First-principles data

formula  space group  system  method  result
ZrOsGe  P-62m  -  r2SCAN  N(E) within ~0.2 eV of E_F 0.427 states/eV per atom
tetragonal ZrCuGa2  #129  -  PBEsol  N(E) within ~0.2 eV of E_F 0.355 states/eV per atom; Hill shear modulus 65.99 GPa; E_VRH 165.7 GPa; single-crystal elastic constant C11 201.6 GPa; single-crystal elastic constant C12 79.06 GPa; single-crystal elastic constant C13 73.42 GPa
tetragonal YV2Ga2  #139  20 GPa  HISS  N(E) within ~0.2 eV of E_F 0.591 states/eV per atom
hexagonal HfZr2B6  #191  -  LDA  N(E) within ~0.2 eV of E_F 0.097 states/eV per atom
bcc Nb  -  ε_biax = +2% in the (001) plane  vdW-DF-cx  N(E) within ~0.2 eV of E_F 1.550 states/eV per atom; mean Fermi velocity ⟨v_F⟩ 5.419 10⁵ m/s; energy difference ΔE with respect to the unstrained lattice 9.789 meV per atom; average in-plane stress (σ_xx + σ_yy)/2 (tensile > 0) 4.030 GPa
trigonal Co5Pd  #164  5 GPa  MVS  N(E) within ~0.2 eV of E_F 0.967 states/eV per atom; spin polarisation in the vicinity of the Fermi level -73.71 %; maximum spin magnetic moment on a single atom 1.954 μ_B
Pt2Si  I4/mmm  +5.4% shear strain between [110] and [001]  PBEsol  N(E) within ~0.2 eV of E_F 0.248 states/eV per atom; mean Fermi velocity ⟨v_F⟩ 10.37 10⁵ m/s; energy difference ΔE with respect to the unstrained lattice 8.635 meV per atom; shear stress τ 3.413 GPa
orthorhombic Ag2SbS3  #44  -  r2SCAN  N(E) within ~0.2 eV of E_F 0.266 states/eV per atom; Hill shear modulus 9.55 GPa; E_VRH 26.22 GPa; Poisson's ratio (Hill) 0.374; polycrystalline P-wave velocity 3.064 km/s; transverse elastic wave velocity in the polycrystal 1.376 km/s
Z phase (NbCrN)  -  -2% strain applied along the [001] axis  r2SCAN  N(E) within ~0.2 eV of E_F 0.369 states/eV per atom; energy difference ΔE with respect to the unstrained lattice 6.948 meV per atom; uniaxial normal stress (compression negative) -10.18 GPa
IrCoAl2  Fm-3m  -  HSE06  N(E) within ~0.2 eV of E_F 0.235 states/eV per atom; mean Fermi velocity ⟨v_F⟩ 4.194 10⁵ m/s
hexagonal Mg2In  #189  with the lattice vectors of Mg2Ge  rSCAN  N(E) within ~0.2 eV of E_F 0.436 states/eV per atom
D022 TaAl3  -  shear strain of +2.25% between the [100] and [001] directions  LDA  N(E) within ~0.2 eV of E_F 0.163 states/eV per atom; mean Fermi velocity ⟨v_F⟩ 3.262 10⁵ m/s; energy difference ΔE with respect to the unstrained lattice 2.726 meV per atom; shear stress τ 2.548 GPa